DFT results

With transition-state theory on r²SCAN+rVV10 with PBEsol's prefactor, we obtain for a single Cr adatom at an A step (with a square microfacet) of Pt(111) (remark: this method missed its lab check on barriers; the slab's magnetism may be an artefact) a hopping rate per path along the step edge, at its foot, at 25 °C of 1200 s⁻¹, a hopping rate per path along the step edge, at its foot, at 100 °C of 110000 s⁻¹, a hopping rate per path along the step edge, at its foot, at 250 °C of 1.8e+07 s⁻¹ and a hopping rate per path along the step edge, at its foot, at 400 °C of 3.2e+08 s⁻¹. Calculations on defect complex of Sn_Ga and F near the interface of amorphous HfO$_2$ on amorphous InGaZnO$_4$ (z = 6.2 Å into amorphous InGaZnO$_4$, with z = 0 at interface 1) with r2SCAN meta-GGA (remark: one site in one model; not checked against measurements) yield a passivation reaction energy referenced to F$_2$ molecules, with the Fermi level at mid-gap of amorphous InGaZnO$_4$ (negative = exothermic) of -1.98 eV and a passivation reaction energy at the midgap Fermi level of amorphous InGaZnO$_4$, HF consumed and 1/2 H$_2$ formed (negative if exothermic) of 0.84 eV. With r2SCAN meta-GGA, we obtain for an In atom (bonded to 5 O; 3.16 Å from the defect) at an O vacancy (charge +2; the missing O was bonded to 3 In; nearest metals In at 2.4 Å, In at 2.5 Å, In at 3.0 Å, Zn at 3.1 Å and In at 3.2 Å) in amorphous multicomponent oxide with In, Ga and Zn cations in a mole ratio of 3:1:1 (remark: not checked against measurements; a learned potential made the glass; without the cell's charged background, about 0.2 eV higher per unit of positive charge; with the core hole its sign may differ) an initial-state contribution to the In 1s binding energy shift from the average over In atoms in the defect-free film of 0.35 eV and an initial-state chemical shift of the In 1s XPS binding energy from the same atom's defect-free value of 0.04 eV. With r²SCAN-D4/SMD//B3LYP-D4 with no outer waters, we obtain for [Ir(H$_2$O)$_6$]³⁺(aq) + C$_3$H$_2$O$_4$²⁻(aq) ⇌ [Ir(C$_3$H$_2$O$_4$)(H$_2$O)$_4$]⁺(aq) + 2 H$_2$O (ligand, in any protonation state: malonate) (remark: the same calculation in ωB97M-V/SMD missed its lab check; the method's mean absolute error on like measurements is 10.1 log units) a log K for binding at 25 °C of 28.9. With HSE06 on r²SCAN+rVV10 geometries, we obtain for (Ba, Zr) co-substituted perovskite SrTiO$_3$ (2 Ba on Sr sites and 2 Zr on Ti sites per 8 formula units) (single special quasirandom structure, fully relaxed (zero stress), SG Cc) (remark: not checked against measurements) a calculated energy gap of 3.91 eV. Calculations on a neutral Te atom on Ge's site in 2×2 adatom structure of clean Ge(111) (lateral cell area of 1.66 nm²) with rev-vdW-DF2//r²SCAN+rVV10 (remark: r2SCAN+rVV10 missed its lab check; includes a rearrangement of the surface) yield a segregation energy, sixth layer → adatom position, negative if favourable of -2.14 eV, an energy change on moving the atom from the sixth atomic layer to a top-layer site that bears an adatom, negative if favourable of -1.81 eV, a layer-6-to-top-layer threefold-site segregation energy, negative if favourable of -1.86 eV, a ΔE$_{seg}$ from layer 6 to layer 2, negative when the atom prefers layer 2 of -1.23 eV and a segregation energy from the 6th to the 3rd atomic layer, negative if favorable of -0.70 eV. Calculations on a Cd atom occupying a Ga lattice site next to a Zn atom occupying a Ga lattice site in zincblende GaP (space group F-43m, No. 216) (charge -1, spin 1/2, about Cs symmetry, nucleus: P with 2 Ga at 2.31 Å, 1 Zn at 2.36 Å and 1 Cd at 2.55 Å, with the most spin) with DD-PBE0 on HSE06 geometries (remark: the isotropic part lacks core polarization) yield an isotropic component of the phosphorus-31 hyperfine tensor of 46.4 MHz and a dipolar ³¹P hyperfine coupling T (A∥ = A$_{iso}$ + 2T) of 99.2 MHz. Calculations on w-ZnO:Cd with Cd at 8.33% of cation sites ((0001) film, ε$_{xx}$ = ε$_{yy}$ = -2%, single SQS cell (Zn$_{44}$Cd$_4$O$_{48}$)) with DFT (PBEsol) (remark: not checked against measurements; the gap is narrow, which makes responses unsure) yield a c-axis longitudinal acoustic velocity with piezoelectric stiffening of 6.53 km s⁻¹.